Calculated properties

Formula, System, Functional, Remark, Binding energy (positive if bound) relative to interstitial H 5.0 Å into the amorphous SiO2 (Fermi level at mid-gap of amorphous InGaZnO4) [eV]
"missing O atom with H added, near the boundary of amorphous SiO2 on amorphous InGaZnO4 (model 2)", 0.5 Å into the a-SiO2 from interface 2, HSE06, "one site in one model; includes a wider rearrangement of the stack; the passivant doesn't stay bonded at the defect; binding against interstitial H probably comes from the glass's unlike sites, not an attraction; its depth differs with its charge; not checked against measurements", 0.81